First-principles data

We ran r²SCAN+SOC on holes in SiAsTe3 [R-3, no. 148] (remark: The undoped crystal's own electrons and holes change the coefficient by 10 μV/K or more up to 10¹⁸ per cm³ at 600 K and up to 10¹⁹ at 900 K, and the second set's often at heavier doping and lower temperature too. Those values hang on the gap, and on giving electrons and holes the same relaxation time. r2SCAN usually makes a gap too narrow. HSE06 gives these bands a gap of 0.89 eV) and found that its S (900 K, doping 1e+18 cm⁻³) is 72 μV K⁻¹, its S (900 K, doping 1e+19 cm⁻³) is 417 μV K⁻¹, its S (900 K, doping 1e+20 cm⁻³) is 262 μV K⁻¹ and its S (900 K, doping 1e+21 cm⁻³) is 84 μV K⁻¹. We ran r²SCAN+rVV10 on KLaS2 [R-3m] (at 600 K) and found that its median mean free path (MFP) of heat-conducting phonons is 10 nm, its median speed of heat-carrying phonons is 2.3 km s⁻¹ and its median lifetime of the phonons responsible for heat conduction is 4.3 ps.